monoclinic PbGeF6 in P2_1/c (spin-restricted) was studied in PBE0, where its mean atomic volume equals 15.9 Å^3/atom.